Calculated properties

SrMnSb2 (P4/nmm), (101) surface, 4.1 Å film by hybrid DFT (HSE06) (remark: not the ground state; doubtful) => work function φ 3.75 eV
Hf2FeCu (Fm-3m) by r2SCAN+rVV10 => magnetic moment per atom 0.08 μ_B/atom
Ba$_{2}$In$_{3}$Bi$_{2}$, (100) surface slab, slab thickness of about 12 Å, indexed in the ordered cell, Bi atoms nearest the surface replaced with Sb by hybrid DFT (HSE06) => theoretical bandgap energy 0.00 eV
La3NiIr2Zn3 (P-62m) by DFT (r2SCAN) => mass density 9.499 g cm⁻³, mean nearest-neighbour distance 2.781 Å, cell parameter a 7.329 Å, c 3.968 Å, mean bond length at the Ir site for 6-fold coordination 2.949 Å, mean bond length at the Ni site for 6-fold coordination 2.567 Å
Co3Pd2Ni5 (Cm), neutral Pd vacancy (next to 2 Co, 6 Ni and 5 Pd), 30-atom cell, from the pure elements by DFT (r2SCAN) => formation energy 1.50 eV
Sr$_{2}$Pt$_{2}$Sn (C2/c) by vdW-DF-cx (remark: doubtful: it includes the strain energy of another functional's geometry) => formation energy from the elements -0.88 eV atom⁻¹
SiGe$_{3}$S$_{8}$ (P1) by PET-MAD-S 1.6+D3(BJ) (machine-learned potential) => volume 24.1 Å3/atom
SnHgS$_{2}$ (P-3m1) by PET-OMAD-S (machine-learned potential) (remark: without LO-TO splitting) => highest phonon wavenumber at q = 0 (without LO–TO splitting) 337 1/cm
Sr$_{2}$Cu$_{4}$SnGe$_{3}$ (P-4m2) by hybrid DFT (HSE06) => DOS within ~0.4 eV of E$_{F}$ 0.354 states/eV per atom
Y$_{4}$Ag (I4/mmm) by DFT (r2SCAN) => formation energy from the elements -0.10 eV atom⁻¹
Pb$_{3}$Zr$_{2}$TiO$_{9}$ (Cm), $\mathrm{Bi_{Pb}}$ center (7-fold site), substituted fraction x = 1/9 by DFT (r2SCAN) => total magnetization of the cell 1 Bohr magnetons, largest local spin magnetic moment μ$_{spin}$ 0.420 Bohr magnetons
filled Re3B-type V$_{3}$PN, (110) slab, t$_{film}$ = 11.7 Å by vdW-DF3-opt1 => work function φ 4.13 eV
chalcopyrite cadmium tin diarsenide, $\mathrm{Te_{Cd}}$ center, substituted fraction x = 1/8 by PET-OMat-S (machine-learned potential) => substitution energy 1.71 eV
TaW$_{3}$ (Immm), (010) slab, t$_{film}$ = 4.5 Å by hybrid DFT (HSE06) => theoretical bandgap energy 0.00 eV
Ti3VRu2Si4 (Amm2) by DFT (r2SCAN) => volume 14.3 Å3/atom
RbKCl$_{2}$ (Fm-3m) by DFT (LDA) => theoretical E$_{g}$ (direct) 4.572 eV
AgZnGaTe3 (Cm), (010) surface, 6.5 Å film by AM05 (remark: doubtful: it includes the strain energy of another functional's geometry) => E$_{surf}$ 0.29 J/m^2
VNbO4 (C2/c) by SevenNet-0 (machine-learned potential) => volume 11.2 Å3/atom
HfSn3SSe7 (P3m1), Sb substituting for Se (site 4 of 7), 1 in 21 by r2SCAN+D3(BJ) => cell parameter a 3.784 Å, c 24.95 Å, average nearest-neighbor distance at the 3-coordinate dopant site 2.912 Å, per-atom volume change ΔV/V$_{0}$ 0.840 %
Ag$_{2}$Al (Cm), (010) slab, t$_{film}$ = 4.4 Å by DFT (r2SCAN) => work function φ 4.41 eV
CsIn5S8 (C2/m) by hybrid DFT (HSE06) => theoretical largest gap near E$_{F}$ 2.363 eV, theoretical ε(lowest unoccupied) − ε(highest occupied) 2.363 eV
HfSnPtSe$_{6}$ (Cm), neutral $\mathrm{V_{Se}}$ center (next to 1 Hf and 2 Sn), 27-atom supercell, elemental reference states by r2SCAN+rVV10 => formation energy 2.05 eV
MgCd$_{4}$Se$_{2}$Te$_{3}$ (R3m), (11-20) slab, t$_{film}$ = 6.7 Å by BEEF-vdW (remark: doubtful: it includes the strain energy of another functional's geometry) => E$_{surf}$ 0.31 J/m^2
MgZn3Si2O8 (C2), neutral Zn vacancy (site 2 of 2), 28-atom cell by mTASK => total magnetization of the cell 2 Bohr magnetons, largest local spin magnetic moment μ$_{spin}$ 0.335 Bohr magnetons